DFT results

We ran r²SCAN on orthorhombic PtAu4 (space group Cmmm, #65) and found that its calculated electronic band gap is 0.0 eV.
We ran r²SCAN on tetragonal Li6LaPd2 (space group P4/mmm, #123) and found that its width of the hyperbolic frequency range is 0.00 eV and its mean imaginary dielectric constant ε₂ due to interband transitions at wavelengths of 800 to 2500 nm is 31.
We ran r²SCAN+rVV10 on rhombohedral BiSn3Te4 (space group R-3m, #166) and found that its R(450 nm) is 75 %, its R(550 nm) is 73 %, its R(633 nm) is 78 % and its R(650 nm) is 78 %.
When orthorhombic V4Ru3Ir (space group Pmmm, #47) is calculated with r²SCAN, the Ru-projected spin moment magnitude from a calculation with spin-orbit coupling is 0.21 μB, the Ir-projected spin moment magnitude from a calculation with spin-orbit coupling is 0.16 μB and the total spin moment (SOC included) is 4.20 μB per formula unit.
We ran r²SCAN shifted to the HSE06 gap on rhombohedral RbH3Cl4 (space group R-3c, #167) and found that its direct absorption onset at α = 1 μm⁻¹ is 7.10 eV, its calculated absorption edge offset above Eg is 0.09 eV, its direct absorption onset at α = 10 μm⁻¹ is 7.73 eV, its α_dir(589 nm) is 0.00 per μm and its ideal solar cell efficiency for a 0.5 μm thick absorber with direct absorption only is 0.0 %.
When orthorhombic TiTaB (space group Cmcm, #63) is calculated with r²SCAN, the density of states at the Fermi energy including spin-orbit interaction is 0.49 per eV per atom and the cohesive energy with SOC is 6.66 eV per atom.
We ran r²SCAN+U on trigonal NiTiAsO6 (space group P-31c, #163) and found that its formation energy relative to the convex hull is 169 meV/atom and its ρ_calc is 5.08 g/cm³.
When tetragonal Pd12Ag3Sb (space group P4/mmm, #123) is calculated with r²SCAN, the saturation magnetisation μ_0M_s is 0.040 T and the degree of spin polarisation at the Fermi energy is -13 %.